Calculated properties

r2SCAN ΔSCF on r2SCAN+rVV10 geometries run on bare Pt(111), surface Pt atom (bonded to 9 Pt, and to Cl of the adsorbate; level with the adsorbate-free surface's top heavy atom; one of 5 alike) beside the adsorbed product of the step MoOCl4 → MoOCl3* + Cl*, coverage 0.94 per nm² (remark: its lab check passed, but had no case like this; the program warned about the relaxation's electronic state; the product may have lower forms) finished: Pt 4f7/2 core-level binding energy relative to EF (calibrated against one experimental peak) = 70.97 eV, Pt 4f7/2 chemical shift referenced to the substrate's own Pt 4f7/2 line = -0.09 eV, initial-state contribution to the Pt 4f7/2 core-level shift relative to the substrate peak = -0.19 eV, final-state contribution to the Pt 4f7/2 core-level shift relative to the substrate peak = 0.10 eV